Computed values

## cesium scandium hafnium telluride CsSc₅Hf₂Te₁₂ [P3̄]
r2SCAN+rVV10 results
formation energy per atom: -1.3 eV/atom

## Al₂Li₂O₁₂Si₃Ti [P2₁]
r2SCAN results
magnetization M: 0.0 μ_B/atom

## Na3Cd2SbO6 [C2/c]
r2SCAN results
computed E_g^dir: 2.24 eV

## Na3Li3Nb2F12 [Ia-3d]
r2SCAN results
average volume per atom: 12 Å3/atom

## F₂InMnO₄ [Cmme], (001) surface
r2SCAN+rVV10 results
remark: the crystal distorts in a learned potential
semi-local DFT ionization potential (IP): 9.02 eV
electron affinity (semilocal DFT): 6.85 eV

## CsHf5Zr4N10 [R-3m]
r2SCAN results
K_0: 210 GPa

## UCo₃Be₂ intermetallic [P6/mmm]
r2SCAN results
shear modulus G: 96 GPa
Young's modulus: 236 GPa

## H₄P₂Sr₃ [P2₁/m]
r2SCAN results
volumetric mass density: 3.05 g/cm³
formation energy with respect to competing phases: 43 meV atom⁻¹
cohesive energy (E_coh): 3.17 eV/atom

## LaNd3Ga4O12 [Pm]
r2SCAN results
shear modulus G: 90 GPa
Young's modulus: 232 GPa

## As₂₂CrMoSe₂₄Te₁₂ [P1]
r2SCAN+rVV10 results
K_0: 28 GPa

## barium chromium oxide Ba₅Cr₂O₇ [Immm]
r2SCAN results
average volume per atom: 18 Å3/atom

## GeInSe [R3̄m]
HSE06 results
computed E_g^dir: 0.75 eV
computed E_g^SOC: 0.72 eV

## LuYSc2O6 [R-3]
HSE06 results
computed VBM–CBM gap: 6.3 eV

## BiPO4 [P21/m]
r2SCAN+rVV10 results
volumetric mass density: 6.34 g/cm³
cohesive energy (E_coh): 5.06 eV/atom
expt.: density = 6.323 g/cm³

## actinium nitride AcN₂ [C2/c], (101̄) surface
r2SCAN results
r2SCAN molecular adsorption energy of H₂: -0.15 eV

## lanthanum copper nickel oxide La₁₂CuNi₅O₂₄ [P1̄]
r2SCAN+U results
shear modulus G: 69 GPa
Young's modulus: 177 GPa

## mercury beryllium selenide HgBeSe₂ [I4̄2d], (110) surface
r2SCAN+rVV10 results
electron affinity (semilocal DFT): 4.41 eV
semi-local DFT ionization potential (IP): 5.79 eV

## FeTaO4 [I41md]
r2SCAN+U results
shear modulus G: 104 GPa
Young's modulus: 271 GPa

## Ra2PO2N2H [P212121]
r2SCAN+D4 results
magnetization M: 0.0 μ_B/atom

## La3Ga2Se7 [P3]
HSE06 results
computed E_g^dir: 2.23 eV
computed E_g^SOC: 2.15 eV

## Mg5Pd2Pt4Hg [P4/mmm], (001) surface
RPBE results
H adsorption energy (RPBE): -0.12 eV

## gadolinium zirconium tungsten oxide GdZr₆WO₁₆ [I4̄m2]
r2SCAN results
computed VBM–CBM gap: 1.0 eV

## ZnTcO3F3 [R3]
r2SCAN+rVV10 results
formation energy per atom: -2.0 eV/atom

## Sc6HfNb5O24 [P-1]
r2SCAN results
computed VBM–CBM gap: 0.6 eV

## Li2BaTa2O7 [I4/mmm]
r2SCAN results
shear modulus G: 84 GPa
Young's modulus: 204 GPa

## barium tantalum nitride Ba₂TaN₃ [C2/c]
r2SCAN results
volumetric mass density: 6.79 g/cm³
formation energy with respect to competing phases: -256 meV atom⁻¹
cohesive energy (E_coh): 5.72 eV/atom

## AgK₇O₄₈Te₈V₈ [P3̄]
r2SCAN results
average volume per atom: 15 Å3/atom

## lanthanum gallium molybdenum oxide La₃Ga₃Mo₂O₁₂ [Ia3̄d]
r2SCAN results
volumetric mass density: 6.29 g/cm³
formation energy with respect to competing phases: 49 meV atom⁻¹
cohesive energy (E_coh): 5.95 eV/atom

## Cd6ZnSb2Te4 [C2/c], (10-6) surface
the study of adsorption in HSE06+D4 (starting from r2SCAN+rVV10's structures) results
oxygen adsorption energy E_ads at the HSE06-D4 level: 1.28 eV
sulfur adsorption energy E_ads at the HSE06-D4 level: -0.41 eV
difference in adsorption energies ΔE_ads(O) − ΔE_ads(S) from D4-corrected HSE06: 1.69 eV

## AsBe₃LiTe₃Zn [P3m1]
r2SCAN results
magnetization M: 0.0 μ_B/atom

## Cu₃InO₆SnZn [P6₃22]
HSE06 results
formation energy per atom: -1.2 eV/atom

## B₈Ca₂₃HgO₂₄Sb₈ [P6̄m2]
r2SCANh results
formation energy per atom: -2.5 eV/atom